Simulation summary

WSi₂ (I4/mmm), W–Si vacancy pair by RPBE + transition-state theory with r²SCAN vibrations (remark: the same calculation in r2SCAN missed its lab check on diffusion in compounds; a lower path may exist; uses lower magnetic states in which it wasn't relaxed; an unusually large prefactor, for which the harmonic approximation is untested) -> lg D of the migrating defect in the [001] direction (c axis), D in cm² s⁻¹, 300 °C -44.6